{"formula": "Ca2PbMgTe4", "sg": "P2/m", "xc": "r²SCAN+rVV10", "calculated band gap [eV]": 1.99}
{"formula": "RbTlCuCl4", "sg": "P21/m", "xc": "r²SCAN+rVV10", "b-axis hole effective mass [mₑ]": 0.96}
{"formula": "LaRuGeF", "sg": "P4/nmm", "xc": "r²SCAN", "plasma energy ħω_p [eV]": 2.24, "√⟨v_F²⟩ [×10⁵ m/s]": 3.45, "λ × ρ0 [×10⁻¹⁶ Ω m²]": 37.0, "minimum plasma frequency [eV]": 1.16, "plasma frequency along the direction where it is highest [eV]": 2.61, "resistivity scaling figure of merit ρλ for the best axis [×10⁻¹⁶ Ω m²]": 29.2}
{"formula": "C34H30N2NiO12", "sg": "P-1", "xc": "r²SCAN+rVV10", "conduction-band mass along the layers [mₑ]": 4.9, "electron effective mass mn* (density of states) [mₑ]": 4.8, "CB effective density of states at 300 K [cm^-3]": 2.6e+20, "energy difference from the first conduction band to the next with the same spin [eV]": 0.42, "exchange splitting between the conduction band minima of the two spin channels [eV]": 0.02, "hole effective mass mh* [mₑ]": 37}
{"formula": "TmRhGe", "sg": "Pnma", "xc": "r²SCAN", "plasma energy ħω_p [eV]": 3.10, "√⟨v_F²⟩ [×10⁵ m/s]": 4.34, "λ × ρ0 [×10⁻¹⁶ Ω m²]": 23.2, "minimum plasma frequency [eV]": 2.62, "plasma frequency along the direction where it is highest [eV]": 3.56, "resistivity scaling figure of merit ρλ for the best axis [×10⁻¹⁶ Ω m²]": 17.0}
{"formula": "Sr2FeGaO5", "sg": "Cmc21", "xc": "r²SCAN+U", "mean Bader atomic volume of strontium [Å³]": 15.6, "mean Bader atomic volume of iron [Å³]": 8.4, "mean Bader atomic volume of gallium [Å³]": 8.5, "mean Bader atomic volume of oxygen [Å³]": 14.0}
{"formula": "NbPd2Zn3", "sg": "P4/mmm", "xc": "r²SCAN", "mean Bader atomic volume of niobium [Å³]": 16.5, "mean Bader atomic volume of palladium [Å³]": 16.6, "mean Bader atomic volume of zinc [Å³]": 12.6}
{"formula": "Er7Ni2Te2", "sg": "Imm2", "xc": "r²SCAN", "crystallographic density Dx [g/cm³]": 9.19}
{"formula": "Co3(P2O7)2", "sg": "P2_1/c", "xc": "r²SCAN+U", "V/N [A^3/atom]": 11.6}
{"formula": "La2Ru2Si", "sg": "C2/c", "xc": "r²SCAN", "plasma energy ħω_p [eV]": 2.48, "√⟨v_F²⟩ [×10⁵ m/s]": 2.90, "λ × ρ0 [×10⁻¹⁶ Ω m²]": 25.5, "minimum plasma frequency [eV]": 1.89, "plasma frequency along the direction where it is highest [eV]": 2.90, "resistivity scaling figure of merit ρλ for the best axis [×10⁻¹⁶ Ω m²]": 19.8}
{"formula": "BaCdP4O12", "sg": "P21/c", "xc": "r²SCAN", "nearest-neighbour P–O distance [angstrom]": 1.47, "nearest-neighbour Cd–O distance [angstrom]": 2.25, "nearest-neighbour Ba–O distance [angstrom]": 2.69}
{"formula": "BaNiZr2N4", "sg": "Cmcm", "xc": "r²SCAN", "magnetic moment [μB per atom]": 0.00}